First-principles data

am-Al2O3 with a surface OH concentration of 7.2 per nm², O atom (bonded to C and Hf, and to Al of the surface) of intact adsorbed Hf(OtBu)4, coverage 0.45 per nm² by r2SCAN on r2SCAN+rVV10 geometries (remark: one small patch, and a learned potential made the glass; the surface is metastable, as it has a lower form; partly dissociated, with a bond stretched by over 18%; a bond of the surface opens) => Bader effective charge of oxygen in the ground state -1.36 e, q_Bader(O) with the core hole (hole charge included) -0.79 e, adsorbate Bader electron gain in the core-hole state (overstates charge transfer) 0.13
α-cristobalite SiO2 (101) with silanol number α_OH = 4.9 nm⁻² (single silanols), surface O atom (bonded to Si, and to Sb of the adsorbate; 0.4 Å below the adsorbate-free surface's top heavy atom) beside the adsorbed product of the step O-SbI2* + H2O → O-SbI(OH)* + HI (earlier: SbI3 binds at O-H and loses I as HI), coverage 0.61 per nm² by r2SCAN on r2SCAN+rVV10 geometries (remark: the product may have lower forms; less sure, as electrons probably drifted into a level that the hole pulls down) => q_Bader(O) with the core hole (hole charge included) -0.86 e
cubic Y2O3 (Ia-3), Ge on Y's site next to Si on Y's site, charge -2, on the Y site with 6 O at 2.25 to 2.33 Å by DFT (r2SCAN) => mean Bader charge on 2 O atoms at 3.6 Å from the defect centre -1.46 e, mean Bader charge on 2 O atoms at 4.0 Å from the defect centre -1.44 e, Bader charge on a single O atom at 4.1 Å from the defect centre -1.42 e, Bader charge on a single Y atom at 4.7 Å from the defect centre 2.21 e, Bader charge on a single O atom at 5.1 Å from the defect centre -1.43 e, Bader charge on a single Y atom at 5.1 Å from the defect centre 2.20 e
am-HfO2 with a surface OH concentration of 6.7 per nm², surface O atom (bonded to H and Hf, and to Ti of the adsorbate; 0.3 Å below the adsorbate-free surface's top heavy atom) beside intact adsorbed Ti(OMe)4, coverage 0.84 per nm² by r2SCAN on r2SCAN+rVV10 geometries (remark: one small patch, and a learned potential made the glass; a bond of the surface opens) => Bader effective charge of oxygen in the ground state -1.28 e, q_Bader(O) with the core hole (hole charge included) -0.80 e